Computed values

Task: estimate the DFT-r2SCAN result for Ag5AuGa2 (Immm).
Answer: calculated Eg 0.00 eV

Q: What does DFT-r2SCAN give for K3Y(BO3)2 (P-3m1)?
A: The avg. Bader charge (K) is 0.85 e, the avg. Bader charge (Y) is 2.28 e, the avg. Bader charge (B) is 2.40 e and the avg. Bader charge (O) is -1.60 e.

Q: What does r2SCAN+rVV10 give for NpCaNa₂Cl₈ (No. 10)?
A: The net magnetization is 0.11 T.

Q: What does DFT-r2SCAN give for BiSnPd₆ (No. 123)?
A: The density of electronic states at εF is 0.38 per eV per atom.

Task: estimate the r2SCAN+rVV10 result for Ba3AgUS6 (R-3c).
Answer: Pugh's ratio B/G 2.85, longitudinal wave speed cL 3.71 km s⁻¹, transverse acoustic velocity 1.81 km s⁻¹, average sound velocity 2.04 km s⁻¹, Debye characteristic temperature 202 K and minimum lattice thermal conductivity 0.45 W/(m K)

Q: What does r2SCAN+U give for Ca2La8Cr5Ti5O30 (P-1)?
A: The minimum Ti–O interatomic distance is 1.93 Å, the minimum Cr–O interatomic distance is 1.96 Å, the minimum Ca–O interatomic distance is 2.37 Å and the minimum La–O interatomic distance is 2.38 Å.

Task: estimate the DFT-r2SCAN result for Y2RuAg (P4/mmm).
Answer: avg. Bader charge (Y) 1.54 e, avg. Bader charge (Ru) -1.88 e and avg. Bader charge (Ag) -1.19 e

Q: What does r2SCAN+U give for eldfellite-type NaVS₂O₈?
A: The second-order elastic constant C44 is 29.8 GPa, the second-order elastic constant C55 is 22.1 GPa, the second-order elastic constant C66 is 35.4 GPa, the second-order elastic constant C15 is -12.3 GPa, the second-order elastic constant C25 is -10.8 GPa and the second-order elastic constant C35 is -7.7 GPa.